Calculations on an antiparallel bilayer of Sb2Te3 with its upper layer shifted 5/12 of the cell's long diagonal from AbCaB BaCbA stacking (sites lettered from the bottom, anions in capitals, AbCaB CbAcB is at 1/3) with r²SCAN+rVV10 (remark: not checked against measurements) yield an energy relative to AbCaB CbAcB stacking of 16.13 meV per unit cell, a distance from the top atomic plane of the lower layer to the bottom atomic plane of the upper layer of 3.177 Å and an electrostatic potential step Δφ across the slab (vacuum above minus below) of 30.9 mV.
Calculations on the reaction PH3(g) + CH3* → PH2* + CH4(g) (exchange with a surface group; the molecule's H atom bonds to the surface group's C atom, and the rest of the molecule stays on the surface) at a surface Al atom on AlSb (110) surface, otherwise clean (neighbouring Sb capped by H, 1.61 nm² simulation cell) with r²SCAN+rVV10 (remark: not checked against measurements; the barrier may be largely the molecule's release from another site) yield a forward reaction barrier from the adsorbed state of 1.25 eV, a TS energy vs. separated reactants of 0.18 eV and a ΔE‡_rev (adsorbed products) of 0.77 eV.
With RPBE, we obtain for a single Fe adatom on Ag(100) (remark: the same calculation in r2SCAN+rVV10 missed its lab check on barriers) a minimum activation energy for surface diffusion by hopping of 0.580 eV and a barrier for replacement of a surface-layer atom by the adatom (exchange process) of 0.268 eV.
With PBEsol, we obtain for C diffusing interstitially in zirconium orthosilicate (ZrSiO4) [I41/amd] (path: the lowest for long-range travel along one line, charge -2) (remark: a rival form or path lies close; not checked against measurements) a lowest principal component of the activation elastic dipole tensor, transition state minus the orientation average of the ground state (positive if the crystal expands) of -21.9 eV, a middle eigenvalue of ΔP = P_saddle − ⟨P_ground state⟩, with ⟨ ⟩ the average over orientations (positive for lattice expansion) of -8.2 eV and a max. principal value of the migration dipole tensor, transition state minus orientational average of the ground state (> 0 for expansion) of -1.4 eV.
Calculations on the Ti_Hf-P_Si associate in hafnon (hafnium orthosilicate) (charge -1, spin 1, about Cs symmetry, nucleus: O with 1 Si at 1.60 Å, 1 Hf at 2.16 Å and 1 Ti at 2.19 Å, 2.19 Å from the atom with the most spin, mean of 2 alike) with PBEsol on HSE06 geometries yield an isotropic hyperfine interaction with the oxygen-17 nucleus of 4.21 MHz, an anisotropic part b of the ¹⁷O hyperfine interaction (A∥ = a_iso + 2b) of 0.37 MHz, a ¹⁷O nuclear quadrupole coupling e²Qq/h of -2.58 MHz and a local spin population from Voronoi analysis of 0.022 electrons.
Calculations on a C atom (in C2H6Ga; bonded to 3 H and Ga) of reacted GaMe3 (split into C2H6Ga (on Al and F) and CH3 (on Al)) on AlN(0001) with 0.75 F per top-layer Al atom (1.00 nm⁻² coverage) with HSE06 ΔSCF on r²SCAN+rVV10 geometries (remark: not checked against measurements; the slab has an unscreened polarization field; other products may be lower) yield a C 1s BE shift relative to C coordinated to 3 H and one Ga in trimethylgallium (TMG) vapor of 0.35 eV.
Calculations on the reaction Ge(HCOO)3* + HCOOH(g) → Ge(HCOO)4* + H* (on O) at a top Ge atom (originally bonded to 5 O) on bare rutile-phase GeO2(110) slab (surface unit cell of 1.43 nm²) with ωB97M-V//r²SCAN+rVV10 (remark: not checked against measurements; a state may be metastable; sensitive to the slab's thickness) yield an energy of reaction for ligand uptake of -0.44 eV.
Calculations on the surface reaction SiH3CH3* → SiH2CH3* + H* on silicon-terminated CoSi2(111) precovered with 6.3 CH2CHCH2/nm² (1.12 nm² surface supercell) with r²SCAN+rVV10//rev-vdW-DF2 (remark: not checked against measurements; the surface itself rearranges; the layer rearranges into a higher form than its reference, and a lower one may exist; the search may have missed a lower arrangement of the layer) yield a ΔE_r (each adsorbed species calculated separately) of 0.53 eV.
Calculations on the In_Ga-Fe_Ga associate in wurtzite gallium(III) nitride [P63mc] (μ_tot(q = +1) = 4 μB, μ_tot(q = 0) = 5 μB) with HISS yield a mass-weighted lattice relaxation ΔQ between the +1 and 0 charge states of 1.09 amu^½ Å and a largest single-atom relaxation between charge states +1 and 0 of 0.07 Å.
Calculations on the C primary knock-on atom (PKA) in carborundum (SiC) [P63mc] (4H stacking, struck atom on one of the non-equivalent sites with 4 Si first neighbours, 0 K cell of 192 atoms, knock-on direction [0.45 0.55 -1 0.12], tilted 26° from the vector to a bonded neighbour, C atom 3.0 Å ahead along the recoil line and 0.8 Å off it, individual trajectory with 51.4 eV initial kinetic energy) with r²SCAN molecular dynamics yield an E_pot(t = 2.35 fs) − E_pot(perfect crystal) of 8.57 eV, an E_pot(t = 3.16 fs) − E_pot(perfect crystal) of 16.12 eV, an E_pot(t = 4.93 fs) − E_pot(perfect crystal) of 20.57 eV, an E_pot(t = 7.04 fs) − E_pot(perfect crystal) of 10.51 eV, an E_pot(t = 10.71 fs) − E_pot(perfect crystal) of 17.89 eV and an E_pot(t = 15.98 fs) − E_pot(perfect crystal) of 20.34 eV.
With r²SCAN on r²SCAN+rVV10 geometries, we obtain for a C atom (in C3H9Si; bonded to 3 H and Si; one of 3 alike) of reacted SiMe3Cl (split into C3H9Si (on O) and Cl (on Al)) on clean (1-102)-oriented α-Al2O3 surface (0.82 nm⁻² coverage) (remark: other products may be lower) a ground-state q_Bader(C) of -0.70 e, a final-state partial charge on C from Bader analysis, including the charge of the core hole of -1.42 e, a gain in QTAIM electron population of the adsorbate due to the core hole (exaggerates the charge transfer) of 0.11 and a peak-to-peak variation of the initial-state carbon 1s shift among like atoms of 0.26 eV.
With HSE06, we obtain for a missing arsenic atom near the interface of In0.5Al0.5As coherently grown on In0.5Ga0.5As(001) (5.1 Å from interface 1 on the In0.5Al0.5As side, at a site with 2 Al and 2 In nearest neighbours) (remark: one site in one model; this method missed its lab check) a disproportionation energy U_eff for 2 D^q → D^(q+1) + D^(q−1), q = 0 of -0.18 eV.